Simulation summary

crystal  symmetry  system  method  remark  result
amorphous GeSe  -  one He atom, at one cell's lowest site, centred 3.56 Å from the nearest atom of the undisturbed glass, closest contact He to Se 3.56 Å  PBE0-D3(BJ) on r2SCAN+rVV10 geometries  not checked against measurements; a learned potential made the glass  solution energy (from the free gas, negative if bound) -0.04 eV
α-Al2O3  -  O vacancy next to an Y substitutional on Al, charge -1, spin 1/2, about C1 symmetry, nucleus: Al with 5 O at 1.87 to 2.05 Å, 3.03 Å from the atom with the most spin  HSE  the isotropic part lacks core polarization  principal ²⁷Al hyperfine value (smallest in size) -83.1 MHz; principal ²⁷Al hyperfine value (middle in size) -86.2 MHz; principal ²⁷Al hyperfine value (largest in size) -94.9 MHz
amorphous InZnO_x (In/Zn = 1/2)  -  O atom (bonded to 2 In and 2 Zn; 3.86 Å from the defect) at an O vacancy (charge +2; the missing O was bonded to 1 In and 3 Zn; nearest metals Zn at 2.5 Å, In at 2.8 Å, Zn at 2.9 Å, Zn at 3.0 Å and Zn at 3.1 Å)  r²SCAN  not checked against measurements; a learned potential made the glass; without the cell's charged background, about 0.2 eV higher per unit of positive charge; with the core hole its sign may differ  initial-state O 1s binding-energy shift (relative to its element's mean in the defect-free film) 0.42 eV; initial-state O 1s binding-energy shift (relative to the same atom without the defect) 0.09 eV
ZrSi2  Cmcm  dissolved Fe, rich limits set by the pure elements or spontaneous vacancies, ignoring other compounds  optB86b-vdW on r2SCAN geometries  the same calculation in r2SCAN missed its lab check; may not be converged with the cell's size; this route is in doubt  equilibrium activation energy of diffusion by Zr vacancies, from its most stable site (Zr-rich) 10.52 eV; equilibrium activation energy of diffusion by Zr vacancies, from its most stable site (Si-rich) 6.50 eV
V_S–F complex near the a-Al2O3/1L-MoS2 interface  -  1.5 Å inside the MoS2 monolayer, measured from interface 1  HSE06+D3(BJ)  one site in one model; this method missed its lab check  isotropic Mo-95 hyperfine coupling of the atom with the most spin (charge state 0) 59.3 MHz
monoclinic ZrO2  P21/c  Al on Zr's site next to Hf on Zr's site, charge -1  r²SCAN  -  Bader charge of O (one atom 4.3 Å from the defect's centre) -1.30 e; Bader charge of Zr (one atom 4.6 Å from the defect's centre) 2.65 e; Bader charge of Zr (one atom 5.2 Å from the defect's centre) 2.65 e
decomposition of H2O* to OH* + H* over Rh(211) in the presence of coadsorbed cyclopentadienyl (Cp) at 1.7 nm⁻²  -  A = 1.78 nm²  RPBE//rev-vdW-DF2  the search may have missed a lower arrangement of the layer; the clean surface's cell may differ in width  energy of the transition state less that on the clean surface, both relative to the gas 0.02 eV
SiHCl3/GaN(10-10) adsorption system with a bare substrate  -  intact molecule, surface coverage 1.01 nm^-2  r2SCAN+rVV10  at best metastable, as a reacted form is lower in r2SCAN+rVV10  shortest bond from adsorbate Cl to surface Ga 2.77 Å; largest change in Si-Cl bond length on adsorption 0.031 Å; largest change in Si-H bond length on adsorption -0.008 Å
bare aluminum (111) substrate  -  band of the antisymmetric Al-O stretch of O bonded to three Al (the lower in wavenumber of 2 such; one mode per cell) at the reacting site after the step MoO2Cl2 → MoOCl2* + O*, simulation cell of 1.1 nm²  rev-vdW-DF2  the product may have lower forms  mean length of the stretching bonds 1.852 Å
monoclinic HfO2  P21/c, #14  Al substitutional on Hf next to an Al substitutional on Hf, charge -1, spin 1/2, about C1 symmetry, nucleus: Al with 4 O at 1.84 to 1.88 Å, part of the defect, 2.62 Å from the atom with the most spin  HSE  this charge is never the stable one; the isotropic part lacks core polarization  isotropic ²⁷Al hyperfine coupling a -12.8 MHz; axial ²⁷Al hyperfine coupling b (A∥ = a + 2b) 0.32 MHz
gas-phase ion-pair formation e⁻ + PdCl2(tmeda) → PdCl(tmeda)⁺ + Cl⁻ + e⁻  -  tmeda: tetramethylethylenediamine  B2GP-PLYP-D3(BJ)//ωB97X-D3(BJ)  not checked against measurements  thermochemical threshold energy at 0 K 6.13 eV
reaction Zr(N(CH3)2)(Cp)* → Zr(N(CH3)2)* + (Cp)* on Al-terminated D023-ZrAl3(110)  -  -  optB88-vdW//rev-vdW-DF2  this method puts whole depositions too far uphill  reaction energy (each species adsorbed separately) 1.64 eV
Si(100)-(2×1) surface made up of H–Si–Si–NH2 dimers with all NH2 groups on one side of the row  -  band of the N-C stretch of CH2 bonded to C and N (mixed with the N-C stretch of CH3 bonded to N; the higher in wavenumber of 2 such; 3 modes per cell) at the reacting site after the step N-H* + Hf(NEtMe)4 → N-Hf(NEtMe)3* + HNEtMe, simulation cell of 1.2 nm²  r2SCAN+rVV10  the product may have lower forms  harmonic wavenumber (intensity-weighted mean) 1173 cm-1; harmonic wavenumber with D in place of H 1163 cm-1
3C-SiC  F-43m, #216  Rh substitutional on Si, 3C polytype, charge 0, spin 1/2, about C3v symmetry, nucleus: C with 4 Si at 1.88 to 1.89 Å, 4.78 Å from the atom with the most spin, mean of 3 alike  PBEsol on HSE06 geometries  -  isotropic ¹³C hyperfine coupling a 24.8 MHz; axial ¹³C hyperfine coupling b (A∥ = a + 2b) 0.59 MHz; net spin on the atom (in its Voronoi cell) 0.009 electrons
reaction Ni(PF3)* → Ni* + PF3* on Al-terminated Ni2Al3(10-11)  -  -  harmonic transition-state theory on r2SCAN+rVV10//rev-vdW-DF2  the same calculation in rev-vdW-DF2 missed its lab check on barriers; the barrier may be too low, as DFT didn't follow the whole path; an earlier saddle may be higher  log10 of the forward rate constant in s⁻¹ (200 °C) 1.4; log10 of the forward rate constant in s⁻¹ (300 °C) 3.4; log10 of the forward rate constant in s⁻¹ (400 °C) 4.8
first intermediate in the aqueous oxidation of the Si-C bond of Si(OH)F2-CH2SiH3 (a cluster model of SiC or SiCO) by H2O2 with F⁻  -  3 further explicit waters, etchant at 1 mol/L, its parts already together, multistep oxidation; at this point: adduct  ωB97M-V/SMD//B3LYP-D4  -  Si-C Wiberg bond order (bond to the leaving group) 0.75; intrinsic atomic orbital charge on the central Si 1.89 e; intrinsic atomic orbital charge on the leaving C -1.12 e
wurtzite AlN  -  Ti substitutional on Al next to a Si substitutional on Al, charge -1, spin 3/2, about C1 symmetry, nucleus: Si with 4 N at 1.68 to 1.79 Å, part of the defect, 3.21 Å from the atom with the most spin  HSE  the isotropic part lacks core polarization  principal ²⁹Si hyperfine value (smallest in size) -29.6 MHz; principal ²⁹Si hyperfine value (middle in size) -30.5 MHz; principal ²⁹Si hyperfine value (largest in size) -32.4 MHz
the reaction Mo((CH3)3CN)2(N(CH3)2)2(g) + Si2H6(g) → MoSi2(s) + (CH3)3CNH2(g) + CH3C(CH2)CH3(g) + 2 CH3NCH2(g) + 7/2 H2(g) + 1/2 N2(g)  -  -  optB88-vdW//rev-vdW-DF2  this method missed its lab check, putting depositions too far uphill  electronic reaction energy 1.11 eV; reaction free energy with each gas at 1 bar (200 °C) -3.11 eV; reaction free energy with each gas at 1 bar (300 °C) -3.89 eV; reaction free energy with each gas at 1 bar (400 °C) -4.67 eV
transition state of the gas-phase ligand exchange Ru(C2H5)Cp(CO)2 + SiH2I2 → RuCpI(CO)2 + SiH2ICH2CH3  -  reaction path with 2S+1 = 1  ωB97X-D3(BJ)  -  magnitude of the imaginary frequency 93 cm-1; total Hirshfeld charge on the first reactant's atoms 0.49 e
hydroxylated α-cristobalite SiO2(101) (single silanols, 4.9 OH/nm²)  -  N atom (in C6H20N4Ta; bonded to 2 H and Ta; accepting an H bond from O) of the adsorbed product of the step O-Ta(NMe2)4* + NH3 → O-Ta(NH2)(NMe2)3* + HNMe2 (earlier: Ta(NMe2)5 binds at O-H and loses NMe2 as HNMe2), surface coverage 0.61 nm⁻²  r2SCAN ΔSCF on r2SCAN+rVV10 geometries  its lab check passed, but had no case like this; the product may have lower forms  core-level N 1s binding energy (from the vacuum level of the adsorbate-free surface, calibrated to one measured line) 403.49 eV
amorphous In-Ga oxide (In:Ga = 1:2)  -  Ga atom (bonded to 6 O; to 5 O without the defect; 3.86 Å from the defect) at an O vacancy holding one H (charge -1; as H on metal; the missing O was bonded to 1 In and 3 Ga; nearest metals Ga at 1.7 Å, Ga at 1.9 Å, Ga at 2.2 Å, In at 2.5 Å and Ga at 3.4 Å)  r²SCAN  not checked against measurements; a learned potential made the glass; it may ionize in a larger cell; metals trap two of the electrons, and in HSE06 such forms are almost never as stable as charge +1; without the cell's charged background, about 0.2 eV higher per unit of positive charge; with the core hole its sign may differ  initial-state Ga 1s binding-energy shift (relative to its element's mean in the defect-free film) 0.19 eV; initial-state Ga 1s binding-energy shift (relative to the same atom without the defect) -0.01 eV
LaAlO3 in non-crystalline form  -  one Kr atom, at one cell's bottleneck, in a ring of 2 Al, 2 La and 4 O atoms, centred 2.11 Å from the nearest atom of the undisturbed glass, closest contact Kr to O 2.54 Å  r2SCAN+rVV10  not checked against measurements; a learned potential made the glass; bonds of the glass change; a lower path may be missing; the energy may include a settling of the glass  barrier to diffusion (highest point of the easiest path through the glass, relative to the lowest site) 2.97 eV
N_O with added H near the a-HfO2/a-In2O3 interface  -  depth in a-In2O3 = 0.6 Å, relative to interface 1  TASK  one site in one model; shallow levels aren't counted; the passivant doesn't stay bonded at the defect; includes a wider rearrangement of the stack; a more oxidized form may be more stable; its depth differs with its charge  stable charge with the Fermi level at the VBM of amorphous In2O3 6 e; stable charge with the Fermi level at the CBM of amorphous In2O3 0.00 e
MgAl2O4 spinel  Fd-3m  interstitial W, with the pure elements as reservoirs  HSE  a lower state may be missing; the guest may have taken a host atom's site; an unsure finite-size correction; a hybrid suits this metal reservoir poorly; not checked against measurements  formation energy with Fermi level at valence band top (charge +6) -8.37 eV
monoclinic HfO2(001) on amorphous SiO2  -  O vacancy (charge +2; 5.9 Å into the monoclinic HfO2 from the interface; nearest its centre are O at 2.1 Å, Hf at 2.3 Å and Hf at 2.3 Å) in a stack  PBEsol on HSE06 geometries  atoms' shifts narrowly missed their lab check; one small model of the interface  initial-state O 1s binding-energy shift caused by the defect (one atom 2.1 Å from the defect's centre) 0.86 eV; initial-state Hf 4f binding-energy shift caused by the defect (mean over 2 atoms 2.3 Å from the defect's centre, the lower in value of 2 sorts there) 0.46 eV; initial-state Hf 4f binding-energy shift caused by the defect (one atom 2.3 Å from the defect's centre, the higher in value of 2 sorts there) 0.55 eV; initial-state O 1s binding-energy shift caused by the defect (one atom 2.3 Å from the defect's centre) 0.71 eV; initial-state O 1s binding-energy shift caused by the defect (one atom 2.4 Å from the defect's centre) 0.61 eV; initial-state O 1s binding-energy shift caused by the defect (one atom 2.7 Å from the defect's centre, the lower in value of 2 sorts there) 0.44 eV
excess Ge atom dissolved in porous OSG (SiCOH) at two methyl groups per three Si  -  charge state 0, averaged over the lowest-energy site in each cell  DD-PBE0 on r2SCAN geometries  not checked against measurements; the glass is a bond-switching model  solution energy (against a free Ge atom) -1.96 eV
amorphous InGaO_x (In/Ga = 2/1)  -  H atom (neighbours In at 1.85 Å (which has 5 O), In at 1.92 Å (5 O); nearest O at 2.82 and 2.83 Å) at an O vacancy holding one H (charge -1; as H on metal; the missing O was bonded to 2 In and 1 Ga; nearest metals In at 1.9 Å, In at 2.0 Å, Ga at 2.8 Å, In at 3.4 Å and In at 3.4 Å)  LAK on r2SCAN geometries  such values missed their lab check, which had only other elements; a learned potential made the glass; it may ionize in a larger cell; metals trap two of the electrons, and in HSE06 such forms are almost never as stable as charge +1; includes a lasting rearrangement of the glass  quadrupole coupling C_Q of ²H 0.069 MHz; field-gradient asymmetry η 0.11
gaseous YOBr  -  name: bromooxoyttrium  binary-encounter-Bethe (BEB) theory on G0W0 levels//ωB97X-D3(BJ)  not checked against measurements  total electron-impact ionization cross section at 10 eV 0.0996 Å²; total electron-impact ionization cross section at 12 eV 1.42 Å²; total electron-impact ionization cross section at 15 eV 3.53 Å²; total electron-impact ionization cross section at 20 eV 6.14 Å²; total electron-impact ionization cross section at 30 eV 9.13 Å²; total electron-impact ionization cross section at 50 eV 11.4 Å²
amorphous indium gallium zinc oxide with an atomic ratio of In:Ga:Zn = 1:2:1  -  O atom (bonded to 2 Ga and 1 Zn; 3.34 Å from the defect) at interstitial H (charge +1; as a hydroxyl; nearest metals Ga at 2.5 Å, Ga at 2.5 Å, Zn at 2.9 Å, In at 3.0 Å and In at 3.9 Å)  r²SCAN  such values missed their lab check; a learned potential made the glass; the sign means little, as η is near 1  quadrupole coupling C_Q of ¹⁷O -5.05 MHz; field-gradient asymmetry η 0.94
CH3CH(CH3)OH* → CH3C(CH3)OH* + H* on EtCp-precovered Ir(111) (1.9 EtCp/nm²)  -  A = 1.61 nm²  r2SCAN+rVV10//rev-vdW-DF2  the same calculation in rev-vdW-DF2 missed its lab check on clean surfaces' barriers; any barrier to entering the layer is left out  energy of the transition state relative to the gas-phase reactant -0.03 eV
*HCN → *CH + *N on the Al/Ru-terminated RuAl(110) facet  -  -  harmonic transition-state theory on optB88-vdW//rev-vdW-DF2  the same calculation in rev-vdW-DF2 missed its lab check on barriers  log10 of the forward rate constant in s⁻¹ (200 °C) -1.2; log10 of the forward rate constant in s⁻¹ (300 °C) 1.3; log10 of the forward rate constant in s⁻¹ (400 °C) 3.1; log10 of the backward rate constant in s⁻¹ (300 °C, per site at unit coverages) -2.5; log10 of the reaction probability per collision from the gas (300 °C) 0.0
reaction TiCpCl3* → TiCpCl2* + Cl* on Si-terminated C54-TiSi2(111) precovered with 13.9 H per nm²  -  A = 1.36 nm²  RPBE//rev-vdW-DF2  the surface itself rearranges; may include a further rebuilding of the surface; it binds differently on the clean surface  energy of the transition state less that on the clean surface, both relative to the gas 0.23 eV